Simulation summary

In experiments on Au (Fm-3m), the plasma energy is 8.6 eV (Drude fit to optical data). According to DFT-r2SCAN, Au in Fm-3m has a unscreened plasma energy of free electrons of 9.14 eV, an interband onset of 2.05 eV, a plasmonic quality −ε1/ε2 at 633 nm of 7.0, a sunlight absorbed by an opaque piece of 20 %, a daylight through a 10 nm film of 59 % and a mean interband ε2 from 800 to 2500 nm of 0.00.

According to DFT-r2SCAN, Ni1 Pt3 in Pmmm, No. 47 has a volume of 14 Å³/atom.

According to DFT-r2SCAN, Al1 Pd6 Te1 in P4/mmm, No. 123 has a plasma frequency of 3.15 eV, a rms Fermi velocity of 3.63 ×10⁵ m/s, a resistivity times mean free path of 19.4 ×10⁻¹⁶ Ω m², a lowest plasma frequency of 2.16 eV, a highest plasma frequency of 3.55 eV and a resistivity times mean free path along best axis of 15.1 ×10⁻¹⁶ Ω m².

At the DFT-r2SCAN level, Cs2ZnTe2 in Ibam shows a r2SCAN gap without the coupling of 2.64 eV.